1. Ca6GaAl2 (Immm): r2SCAN distance between nearest aluminum atoms 2.60 angstrom, NN Ca–Al separation 3.17 angstrom, NN Ca–Ga separation 3.26 angstrom
2. In2MgSr3 (P4/mmm): r2SCAN (remark: metallic, and in good metals electrons carry most of the heat) ratio of bulk to shear moduli (K/G) 1.60, speed of longitudinal sound waves 3.45 km/s, transverse elastic wave velocity vt 2.02 km/s, average speed of sound 2.24 km/s, Debye temp. 204 K, lower limit of lattice thermal conductivity 0.39 W m-1 K-1
3. Ir2Pt (I4/mmm): r2SCAN Drude plasma energy ħΩ_p 8.08 eV, Fermi velocity vF (rms) 5.62 ×10⁵ m/s, ρλ 4.50 ×10⁻¹⁶ Ω m², minimum plasma frequency 7.43 eV, maximum plasma frequency 8.39 eV, resistivity–mean free path product along the best axis 4.14 ×10⁻¹⁶ Ω m²
4. MAX-phase chromium aluminium carbide: r2SCAN mean Bader atomic volume of chromium 11.1 Å^3, mean Bader atomic volume of aluminum 13.4 Å^3, mean Bader atomic volume of carbon 9.4 Å^3
5. glaserite-type LuO8Rb3V2: r2SCAN formation energy from the elements -2.79 eV atom⁻¹
6. BaCuPdF6 (C2): r2SCAN local magnetic moment on Cu -0.77 μB, local magnetic moment on Pd 1.40 μB
7. Cl8Mn3Tl2 (C2/m): HSE06 calculated Eg^dir 4.82 eV, calculated energy gap including spin-orbit interaction 4.48 eV
8. AcBi2O6Tl (R3): r2SCAN ΔE(VB1–VB2) 0.14 eV
9. Cu3Sc3Zn8 (Immm): r2SCAN Drude plasma energy ħΩ_p 4.15 eV, Fermi velocity vF (rms) 4.15 ×10⁵ m/s, ρλ 13.1 ×10⁻¹⁶ Ω m², minimum plasma frequency 3.87 eV, maximum plasma frequency 4.63 eV, resistivity–mean free path product along the best axis 11.4 ×10⁻¹⁶ Ω m²
10. BCo3MnY (P6/mmm): r2SCAN formation energy from the elements -0.26 eV atom⁻¹
11. FeNb2Pt (P4/mmm): r2SCAN Nb 4d projected DOS at the Fermi level (states/eV per Nb atom) 0.71, Fe 3d projected DOS at the Fermi level (states/eV per Fe atom) 0.67, Pt 5d projected DOS at the Fermi level (states/eV per Pt atom) 0.24
12. Cu2YZr (P4/mmm): r2SCAN L* 74, CIELAB red-green coordinate a* 0.00, b* 6, C* value in CIELAB color space 6
13. Cs2Gd2SSe3 (P3m1): r2SCAN+rVV10 energy above the convex hull 3 meV atom⁻¹, E_coh 4.71 eV atom⁻¹, ρ 5.57 g/cc
14. teschemacherite (NH4HCO3): r2SCAN+rVV10 electric field gradient (EFG) Vzz at carbon nuclei 2.79 ×10²¹ V/m², carbon electric field gradient (EFG) asymmetry parameter 0.58, electric field gradient (EFG) Vzz at nitrogen nuclei -0.46 ×10²¹ V/m², nitrogen electric field gradient (EFG) asymmetry parameter 0.84, unsigned quadrupole coupling constant (QCC) of N 0.225 MHz, highest zero-field quadrupole resonance frequency of the N nuclei 0.216 MHz
15. Ag2Cs2S2Se2Zr (C2): HSE06 calculated band gap 2.89 eV
16. IMnO6Tl (P312): r2SCAN electric field gradient (EFG) Vzz at thallium nuclei -11.8 ×10²¹ V/m², thallium electric field gradient (EFG) asymmetry parameter 0.00, electric field gradient (EFG) Vzz at manganese nuclei 1.35 ×10²¹ V/m², manganese electric field gradient (EFG) asymmetry parameter 0.08, unsigned quadrupole coupling constant (QCC) of Mn 10.7 MHz, highest zero-field quadrupole resonance frequency of the Mn nuclei 3.22 MHz